DFT results

DFT-HSE06 predicts that hexagonal AuSrP (space group P$\bar{6}$m2) has a near-Fermi-level density of states (DOS, window half-width ≈ 0.2 eV) of 0.150 states/eV per atom. PBEsol+SOC gives cubic ZnCu$_{4}$Hf (space group F$\bar{4}$3m) a near-Fermi-level density of states (DOS, window half-width ≈ 0.2 eV) of 0.195 states/eV per atom. DFT-HSE06 predicts that BaRh2Cd (space group R-3m) has a near-Fermi-level density of states (DOS, window half-width ≈ 0.2 eV) of 0.314 states/eV per atom. DFT-r2SCAN predicts that tetragonal InLa$_{2}$Ge (space group P4/mmm) has a near-Fermi-level density of states (DOS, window half-width ≈ 0.2 eV) of 0.637 states/eV per atom, a ⟨v$_{F}$⟩ of 4.073 10⁵ m/s, a direction-averaged ω$_{p}$ of 3.838 eV, an unscreened plasma energy in the basal plane of 3.732 eV, a c-axis Drude plasma frequency of 4.042 eV and a bulk resistivity × MFP, directional mean of 18.28 10⁻¹⁶ Ω m². DFT-r2SCAN gives hexagonal Y$_{3}$Ca (space group P$\bar{6}$m2) a near-Fermi-level density of states (DOS, window half-width ≈ 0.2 eV) of 1.690 states/eV per atom, a ⟨v$_{F}$⟩ of 1.432 10⁵ m/s, a direction-averaged ω$_{p}$ of 1.523 eV, an unscreened plasma energy in the basal plane of 1.753 eV, a c-axis Drude plasma frequency of 0.903 eV and a bulk resistivity × MFP, directional mean of 38.48 10⁻¹⁶ Ω m². HSEsol gives AgAuIn2 (space group Amm2) (remark: doubtful: the k-mesh, or the interpolation on it, may be too coarse) a near-Fermi-level density of states (DOS, window half-width ≈ 0.2 eV) of 0.277 states/eV per atom and a ⟨v$_{F}$⟩ of 11.94 10⁵ m/s. DFT (LDA) gives B2 RuTi (space group Pm$\bar{3}$m) (+2.25% shear strain between [001] and [110]) a near-Fermi-level density of states (DOS, window half-width ≈ 0.2 eV) of 0.257 states/eV per atom, a ⟨v$_{F}$⟩ of 7.480 10⁵ m/s, a strain energy of 1.984 meV atom⁻¹ and a τ$_{shear}$ of 2.063 GPa. DFT-HSE06 predicts that tetragonal SnRuLu (space group P4/nmm) (on the lattice of LaRuSn) has a near-Fermi-level density of states (DOS, window half-width ≈ 0.2 eV) of 0.595 states/eV per atom. PBEsol+SOC gives tetragonal In$_{2}$Ni (space group I4/mcm) (remark: doubtful) a near-Fermi-level density of states (DOS, window half-width ≈ 0.2 eV) of 0.445 states/eV per atom. optB88-vdW predicts that delafossite CoPdO$_{2}$ (space group R$\bar{3}$m) (-1.6% biaxial strain in the (10-10) plane) has a near-Fermi-level density of states (DOS, window half-width ≈ 0.2 eV) of 0.157 states/eV per atom, a ⟨v$_{F}$⟩ of 5.433 10⁵ m/s, a strain energy of 8.590 meV atom⁻¹ and an average of the two in-plane principal stresses (tension taken as positive) of -7.718 GPa. DFT (LDA) gives trigonal Ta$_{6}$CN$_{2}$ (space group P$\bar{3}$1m) a near-Fermi-level density of states (DOS, window half-width ≈ 0.2 eV) of 0.314 states/eV per atom. DFT-r2SCAN gives cubic InCu$_{3}$ (space group Pm$\bar{3}$m) (on the lattice of Cu3Al) a near-Fermi-level density of states (DOS, window half-width ≈ 0.2 eV) of 0.250 states/eV per atom, a ⟨v$_{F}$⟩ of 12.63 10⁵ m/s, a direction-averaged ω$_{p}$ of 9.528 eV and a bulk resistivity × MFP, directional mean of 7.035 10⁻¹⁶ Ω m².